DFT results

compound  system  theory  remark  log10 of the rate of crossing the barrier in s⁻¹ (from the gas at 1 Torr, per free site, 25 °C)  log10 of the rate of crossing the barrier in s⁻¹ (from the gas at 1 Torr, per free site, 250 °C)  log10 of the rate of crossing the barrier in s⁻¹ (from the gas at 1 Torr, per free site, 600 °C)  log10 of the rate constant of crossing the barrier in s⁻¹ (from the adsorbed state, 25 °C)
Si(100)-(2×1), with one F on each dimer atom  etch step (*Si)2(*SiF)Si• + NF3(g) → (*Si)2(*SiF)SiF + NF2(g) (the dangling bond taking F from NF3), 1.18 nm² cell  transition-state theory on HSE06-D3(BJ)//r2SCAN+rVV10 with a CCSD(T) cluster correction  this method missed its lab check on barriers; semilocal DFT tends to lower or remove radicals' barriers  -3.1  -0.5  1.1  5.8